Crystal & Space group & Functional & Remark & Result \\
\hline
CuFeO3 & R-3 & HSE06 & - & largest atomic moment 3.90 μB; magnetisation 0.72 T \\
Co(OH)2 & C2/m & r2SCAN+U+rVV10 & - & largest atomic moment 2.64 μB; magnetisation 0.00 T; lead of parallel spins over the best other order -1 meV per magnetic atom \\
MgCrF6 & R-3 & r2SCAN+U & - & largest atomic moment 1.64 μB; magnetisation 0.24 T; lead of parallel spins over the best other order 1 meV per magnetic atom \\
CsGdS4 & P4/nbm & HSE06 & - & largest atomic moment 7.01 μB; magnetisation 0.00 T; lead of parallel spins over the best other order -2 meV per magnetic atom \\
Tm4Mn4Sn7 & I4/mmm & r²SCAN & 4f moments left out & largest atomic moment 3.75 μB; magnetisation 0.00 T; size of the spin polarisation at Fermi level 0.00 %; lead of parallel spins over the best other order -39 meV per magnetic atom \\
CaV4O6 & Cmcm & HSE06 & - & largest atomic moment 2.07 μB; magnetisation 0.00 T; lead of parallel spins over the best other order -173 meV per magnetic atom \\
SrLaMnSbO$_{6}$ & P2$_{1}$, No. 4 & r²SCAN & - & largest atomic moment 4.11 μB; magnetisation 0.00 T; lead of parallel spins over the best other order -24 meV per magnetic atom \\
Cs2CoSe2 & Ibam & r²SCAN & - & largest atomic moment 2.33 μB; magnetisation 0.00 T; lead of parallel spins over the best other order -92 meV per magnetic atom \\